First-principles data

SevenNet-l3i5 (machine-learned potential) run on PtPdSi2 (P21/m) finished: volume = 15.3 Å³ per atom